Relaxed structures from a DFT study of the recoil ejection of AlF from the surface of a rearranged form of amorphous Al2O3 with OH, then modified (added HF: 3.6 per nm²)

They can include metastable forms, forms that only their symmetry keeps from distorting, and reference structures, such as a clean host or a free molecule. Many lattices were held, and may come from another functional. Learned potentials proposed many of the starting structures, and made any amorphous part.

A slab (36 Al, 4 F, 18 H and 61 O atoms), relaxed in r2SCAN with the first 52 atoms held:
119
Lattice="10.3634 0 0 -0.0736 10.699 0 0 0 25.8" pbc="T T F"
H 0.559 4.656 2
H 9.607 0.713 2.199
H 5.632 10.403 2.731
O 0.467 5.129 2.829
O 9.748 10.666 2.761
H 9.216 6.821 3.071
O 5.081 10.394 3.52
H 5.85 3.325 3.611
H 1.074 0.032 3.696
O 8.667 6.339 3.703
O 9.895 2.857 3.856
O 7.309 9.059 3.923
O 7.394 1.112 4.008
O 5.21 2.731 4.013
O 2.407 3.369 4.13
Al 9.449 4.684 4.081
Al 1.776 5.05 4.104
O 2.843 6.349 4.106
Al 8.641 10.293 4.097
O 1.708 0.529 4.281
Al 1.059 2.227 4.485
Al 5.694 1.061 4.626
O 7.882 4.029 4.639
O 9.609 8.793 4.656
Al 5.698 9.097 4.78
Al 8.473 2.212 4.85
Al 8.071 7.672 4.858
O 3.776 9.044 5.201
Al 3.864 3.176 5.336
O 0.419 4.942 5.326
O 9.387 0.712 5.424
Al 3.141 7.388 5.432
O 4.031 1.361 5.509
O 6.329 7.542 5.528
Al 2.936 10.63 5.5
O 5.972 10.427 5.972
Al 6.879 4.149 6.114
O 0.801 2.328 6.245
O 5.134 4.168 6.174
Al 10.305 8.272 6.16
O 1.593 7.613 6.329
O 9.011 7.104 6.36
O 7.605 2.534 6.503
O 2.728 4.054 6.619
Al 0.226 0.58 6.739
O 4.096 6.629 6.674
Al 0.954 4.024 6.782
O 1.936 10.629 6.955
O 7.274 5.504 7.122
Al 5.875 6.843 7.183
O 9.971 9.604 7.252
Al 4.009 4.947 7.604
Al 6.003 10.043 7.675
Al 8.962 5.987 7.783
O 10.005 4.485 7.895
Al 8.021 1.789 8.059
Al 1.748 7.243 8.074
O 9.8 1.351 8.232
O 6.184 8.327 8.226
O 7.599 0.031 8.284
H 5.146 2.906 8.407
O 4.245 3.273 8.479
O 2.491 5.717 8.499
O 0.034 7.083 8.513
Al 2.694 10.344 8.545
O 4.512 10.498 8.565
O 5.296 5.724 8.676
Al 9.091 9.928 8.771
H 6.05 5.133 8.85
O 2.313 8.65 8.992
O 6.946 2.62 9.114
O 2.296 1.166 9.293
O 1.471 3.419 9.58
Al 10.169 4.327 9.709
O 8.627 5.616 9.719
O 8.542 8.476 9.707
Al 0.596 1.659 9.783
Al 3.214 2.726 9.84
Al 6.784 8.344 9.952
O 10.122 10.638 10.093
Al 2.276 5.314 10.218
Al 9.841 7.102 10.248
Al 4.72 0.049 10.367
O 9.631 2.772 10.468
O 4.686 1.791 10.654
Al 6.197 2.75 10.657
O 0.605 5.632 10.653
O 3.306 6.76 10.744
O 6.194 9.904 10.725
O 3.561 4.277 10.81
H 0.012 10.011 10.792
O 6.299 6.931 10.855
Al 2.593 8.371 10.853
O 3.23 9.997 10.972
O 6.204 4.46 11.103
Al 4.792 5.69 11.053
O 0.759 8.26 11.166
Al 7.574 5.668 11.336
H 2.094 0.633 11.598
O 1.486 1.414 11.624
O 7.273 1.78 11.808
F 8.891 6.934 11.802
Al 8.82 2.627 11.989
H 0.559 8.144 12.107
Al 6.941 0.043 12.183
O 8.575 4.349 12.313
H 0.963 1.461 12.448
F 8.285 9.976 12.622
F 4.634 5.97 12.824
O 3.061 8.254 12.85
H 3.567 7.42 12.982
H 3.669 8.996 13.029
F 9.776 1.97 13.206
H 8.606 4.674 13.221
O 5.495 10.568 13.223
H 6.067 6.085 13.327
O 7.067 6.129 13.307
H 7.311 7.056 13.444
H 5.326 0.529 13.876
